We ran MACE-MPA-0 (machine-learned potential) on BiRuO3 (space group R3c) (remark: without LO-TO splitting) and found that its maximum zone-center phonon frequency (no LO-TO splitting) is 466 1/cm.
We ran vdW-DF-cx on InSnTe2 (space group P4/mmm) (remark: without LO-TO splitting) and found that its maximum zone-center phonon frequency (no LO-TO splitting) is 108 1/cm.
When ordered Ga0.5Al1.5BN3 (space group P31m) is calculated with PET-OMat-S (machine-learned potential) (remark: without LO-TO splitting), the maximum zone-center phonon frequency (no LO-TO splitting) is 913 1/cm.
We ran PBEsol on ordered Sn0.25Si0.75C (space group Amm2) (-1.6% uniaxial strain parallel to [100]) (remark: without LO-TO splitting) and found that its maximum zone-center phonon frequency (no LO-TO splitting) is 837 1/cm.